First-principles data

Crystal, Space group, Case, experiment, Method, Remark, Formation energy [eV per atom]
tetragonal MoTaO4, "P-421m, #113", -, -, DFT-PBEsol, -, -2.38
monoclinic VNbWSi6, "P2, #3", -, -, SevenNet-l3i5 (machine-learned potential), -, -0.42
hexagonal NbWS3Te, "P-6m2, #187", -, -, PBE+D3(BJ), -, -0.83
Si2GeN4, P21/m, -, -, DFT-PBEsol, -, -0.90
cubic SnCu4N4, "P-43m, #215", -, -, DFT-PBE, -, 0.76
monoclinic Cd2Mg2Se3Te, "Cm, #8", -, -, PBE+D3(BJ), -, -0.80
tetragonal In2ScYN4, "P4/mmm, #123", -, -, DFT (LDA), doubtful: it includes the strain energy of another functional's geometry, -1.08
Nb2CAl MAX phase, -, -, -, DFT-r2SCAN, -, -0.63
cubic CdFeCs2Ge6N6, "Fm-3m, #225", -, -, TPSS, doubtful: it includes the strain energy of another functional's geometry, 0.70
orthorhombic Ti3HfSe5O3, "Pmm2, #25", -, -, DFT-r2SCAN, doubtful: it includes the strain energy of another functional's geometry, -1.88
MnTi2PbO6, R3, -, -, DFT (LDA), doubtful: it includes the strain energy of another functional's geometry, -2.68
orthorhombic Al3PAs2, "Imm2, #44", -, -, DFT-PBEsol, -, -0.48
tetragonal lead titanium oxide, "P4mm, #99", -, formation enthalpy = -1195 kJ/mol (298 K), DFT (LDA), doubtful: it relaxed to a cell whose proportions differ from the given one's by over 8%, -2.63
cubic barium dioxide (BaO2), "Fm-3m, #225", -, BaO2 (I4/mmm): formation enthalpy = -629.7 kJ/mol (298 K), DFT-PBEsol, -, -1.08
monoclinic PbHfSi4N8, "Pm, #6", -, -, PET-OMAD-S (machine-learned potential), -, -0.77
tetragonal Al4CuRh, "P4/mmm, #123", -, -, DFT-PBE, doubtful: it includes the strain energy of another functional's geometry, -0.34
zinc-blende copper monobromide, -, started as zinc blende, formation enthalpy = -105 kJ/mol (cubic), PBE+D3(BJ), -, -0.32
trigonal InGa2Sb2Bi, "P3m1, #156", -, -, PET-OMAD-S (machine-learned potential), -, -0.04
Mn2MgB2, Cmmm, -, -, DFT-PBEsol, -, -0.34
orthorhombic FeMgF4, "Cmmm, #65", -, -, DFT-PBEsol, -, -2.70
rhombohedral Al2CoB6, "R-3m, #166", -, -, DFT-r2SCAN, -, -0.04
trigonal CuScS2, "P3m1, #156", -, -, SevenNet-l3i5 (machine-learned potential), -, -1.29
tetragonal GeZrO4, "P-4m2, #115", -, -, DFT-PBEsol, -, -2.40
rhombohedral PbSnS2, "R-3m, #166", -, -, DFT (LDA), -, -0.63